| crystal | space group | case | method | remark | Tr(Δρ0)/(3c) (c → 0) [μΩ cm per at.%] |
|---|---|---|---|---|---|
| TiSi2 | No. 63 | complex formed by interstitial C and a vacancy on the Ti sublattice | PBEsol + defect scattering theory | not checked against measurements; only metastable, as the same atoms are lower as a pair | 57.5 |
| AuAl | No. 11 | rearranged defect that replaces one Al with Cl, cell_angle_beta 92 | RPBE + defect scattering theory | not checked against measurements; less reliable, as a host atom has left its site | 27.4 |